Simulation summary

a free-standing (100) film of 8 cation layers cut from polar orthorhombic (Pmn21) HfO2, indexed on a 3.4 × 5.1 × 3.8 Å cell, with 3 H2O taken up on each face per 39 Å² cell by r²SCAN+rVV10 (remark: not checked against measurements) => mean bond length of H2O bound to 1 cation (at the surface) 2.34 Å, mean Bader charge of H2O bound to 1 cation (at the surface) -0.01 e